Within DFT (LDA), Hf-substituted anatase TiO$_2$ (2 Hf on Ti sites per 8 formula units) (disorder modeled by one quasirandom supercell at zero stress) (remark: the same calculation in r2SCAN+rVV10 missed its lab check; these methods wrongly put other TiO2 phases below rutile) is found to have a ΔE$_{tot}$ w.r.t. the rutile-type phase of -38.2 meV per formula unit. the anatase polymorph of TiO$_2$ doped substitutionally with 2 Ga (for Ti) and interstitially with 2 H per 8 formula units (most stable configuration found, fully relaxed cell) was studied in DFT-PBEsol (remark: the same calculation in r2SCAN+rVV10 missed its lab check; these methods wrongly put other TiO2 phases below rutile), where its ΔE$_{tot}$ w.r.t. the rutile-type phase equals 2.4 meV per formula unit. Within DFT-PBEsol, an α-PbO$_2$-type TiO$_2$ supercell (16 formula units) containing 1 Ge on the Ti sublattice (fully optimized at 0 GPa) (remark: the same calculation in r2SCAN+rVV10 missed its lab check; these methods wrongly put other TiO2 phases below rutile; the α-PbO2-type cell's phonons weren't tested) is found to have a ΔE$_{tot}$ w.r.t. the rutile-type phase of -18.5 meV per formula unit. Within r2SCAN+rVV10, α-PbO$_2$-structured TiO$_2$ with 2 Lu replacing Ti and 1 vacant O site for every 16 formula units (most stable configuration found, fully relaxed cell) (remark: this method missed its lab check; the rutile cell can't hold a distortion that may lower it; the α-PbO2-type cell is partly reconstructed; these methods wrongly put other TiO2 phases below rutile; the α-PbO2-type cell's phonons weren't tested) is found to have a ΔE$_{tot}$ w.r.t. the rutile-type phase of -27.1 meV per formula unit. TiO$_2$ (α-PbO$_2$ prototype, 8 f.u.) with 1 Dy-for-Ti and 1 Ta-for-Ti substitutions (most stable configuration found, fully relaxed cell) was studied in DFT-PBEsol (remark: the same calculation in r2SCAN+rVV10 missed its lab check; the α-PbO2-type cell is partly reconstructed; these methods wrongly put other TiO2 phases below rutile; the α-PbO2-type cell's phonons weren't tested), where its ΔE$_{tot}$ w.r.t. the rutile-type phase equals -84.9 meV per formula unit. Within HSE06 on r2SCAN+rVV10 geometries, TiO$_2$ (anatase, 8 f.u.) with 1 of the Ti sites occupied by Sr and 1 of the O sites vacant (most stable configuration found, fully relaxed cell) (remark: the same calculation in r2SCAN+rVV10 missed its lab check; the anatase cell is probably only metastable; the anatase cell is partly reconstructed; these methods wrongly put other TiO2 phases below rutile) is found to have a ΔE$_{tot}$ w.r.t. the rutile-type phase of -92.7 meV per formula unit. anatase TiO2 with 3 Zr for Ti in 8 formula units (one quasi-random cell, stress-free) was studied in r2SCAN+rVV10 (remark: this method missed its lab check; these methods wrongly put other TiO2 phases below rutile), where its ΔE$_{tot}$ w.r.t. the rutile-type phase equals -9.7 meV per formula unit. anatase TiO2 with 2 Ga for Ti and 1 Mo for Ti in 8 formula units (lowest arrangement found, stress-free) was studied in HSE06 on r2SCAN+rVV10 geometries (remark: the same calculation in r2SCAN+rVV10 missed its lab check; these methods wrongly put other TiO2 phases below rutile), where its ΔE$_{tot}$ w.r.t. the rutile-type phase equals -44.4 meV per formula unit. Within DFT (LDA), an α-PbO$_2$-type TiO$_2$ supercell (8 formula units) containing 6 Hf on the Ti sublattice (disorder modeled by one quasirandom supercell at zero stress) (remark: the same calculation in r2SCAN+rVV10 missed its lab check; these methods wrongly put other TiO2 phases below rutile; the α-PbO2-type cell's phonons weren't tested) is found to have a ΔE$_{tot}$ w.r.t. the rutile-type phase of -73.9 meV per formula unit. brookite TiO$_2$ with 2 Al substituting for Ti and 1 O vacancy per 16 formula units (most stable configuration found, fully relaxed cell) was studied in DFT-PBEsol (remark: the same calculation in r2SCAN+rVV10 missed its lab check; these methods wrongly put other TiO2 phases below rutile; the brookite cell's phonons weren't tested), where its ΔE$_{tot}$ w.r.t. the rutile-type phase equals -15.7 meV per formula unit. Within HSE06 on r2SCAN+rVV10 geometries, Zr-substituted anatase TiO$_2$ (1 Zr on Ti sites per 8 formula units) (fully optimized at 0 GPa) (remark: the same calculation in r2SCAN+rVV10 missed its lab check; these methods wrongly put other TiO2 phases below rutile) is found to have a ΔE$_{tot}$ w.r.t. the rutile-type phase of -93.4 meV per formula unit. Within r2SCAN+rVV10, anatase TiO$_2$ with 4 Ti replaced by Ta and 1 Ti vacancy per 12 f.u. (most stable configuration found, fully relaxed cell) (remark: this method missed its lab check; the rutile cell can't hold a distortion that may lower it; these methods wrongly put other TiO2 phases below rutile) is found to have a ΔE$_{tot}$ w.r.t. the rutile-type phase of 0.6 meV per formula unit.